Simulation summary

## alpha-quartz germanium dioxide (P3_121), fluorine–hydrogen complex (F_O–H_i), charge +1, spin 1/2, about C1 symmetry, nucleus: O with 2 Ge at 1.77 to 1.78 Å, 2.42 Å from the atom with the most spin
DD-PBE0 on HSE06 geometries results
remark: this charge is never the stable one; the sign means little, as η is near 1
quadrupole coupling eQVzz/h of ¹⁷O: 6.49 MHz

## monoclinic hafnium oxide (P2_1/c), indium–indium complex (In_Hf–In_Hf), charge -1, spin 1/2, about C1 symmetry, nucleus: O with 2 Hf at 2.01 to 2.04 Å and 1 In at 2.22 Å, 2.74 Å from the atom with the most spin
r2SCAN on HSE06 geometries results
remark: this charge is never the stable one
quadrupole coupling eQVzz/h of ¹⁷O: 0.77 MHz
net spin on the atom (in its Voronoi cell): 0.063 electrons

## HZO (HfZrO4) (Pc), tungsten–oxygen complex (W_Hf–O_i), polar orthorhombic phase, Hf and Zr in alternate (001) planes, charge -2, spin 1, about C1 symmetry, nucleus: O with 1 W at 2.01 Å, 1 Zr at 2.11 Å and 1 Hf at 2.15 Å, 2.01 Å from the atom with the most spin
r2SCAN on HSE06 geometries results
quadrupole coupling eQVzz/h of ¹⁷O: 2.94 MHz
net spin on the atom (in its Voronoi cell): 0.070 electrons

## α-quartz silica (P3_221), magnesium–sulfur complex (Mg_Si–S_O), charge -1, spin 1/2, about C1 symmetry, nucleus: O with 2 Si at 1.61 to 1.62 Å, 3.17 Å from the atom with the most spin
r2SCAN on HSE06 geometries results
quadrupole coupling eQVzz/h of ¹⁷O: -5.28 MHz
net spin on the atom (in its Voronoi cell): 0.024 electrons

## diamond (carbon), beryllium–oxygen complex (Be_C–O_C), charge +1, spin 1/2, about Cs symmetry, nucleus: O with 3 C at 1.59 to 1.61 Å and 1 Be at 1.64 Å, part of the defect, 2.73 Å from the atom with the most spin
r2SCAN on HSE06 geometries results
quadrupole coupling eQVzz/h of ¹⁷O: 8.30 MHz
net spin on the atom (in its Voronoi cell): 0.007 electrons

## monoclinic zirconia (P2_1/c), chlorine–gallium complex (Cl_O–Ga_Zr), charge -1, spin 1/2, on the O site with 3 Zr at a mean 2.09 Å, about C1 symmetry, nucleus: O with 4 Zr at 2.12 to 2.30 Å, 2.12 Å from the atom with the most spin
HSE06 results
remark: this charge is never the stable one; the sign means little, as η is near 1
quadrupole coupling eQVzz/h of ¹⁷O: 0.30 MHz
field-gradient asymmetry η: 0.97

## alpha-alumina (R-3c), germanium–lanthanum complex (Ge_Al–La_Al), charge 0, spin 1/2, about C1 symmetry, nucleus: O with 2 Al at 1.81 to 1.94 Å, 1 Ge at 1.98 Å and 1 La at 2.15 Å, 1.98 Å from the atom with the most spin
r2SCAN on HSE06 geometries results
remark: this charge is never the stable one
quadrupole coupling eQVzz/h of ¹⁷O: 4.43 MHz
net spin on the atom (in its Voronoi cell): 0.061 electrons

## hafnium silicate (HfSiO4) (I4_1/amd), lanthanum–hydrogen complex (La_Hf–H_i), charge +2, spin 1, about C1 symmetry, nucleus: O with 1 Si at 1.66 Å and 2 Hf at 2.20 to 2.31 Å, 7.76 Å from the atom with the most spin
PBEsol on HSE06 geometries results
remark: the defect's images may have set the spin's place; the sign means little, as η is near 1
quadrupole coupling eQVzz/h of ¹⁷O: -3.69 MHz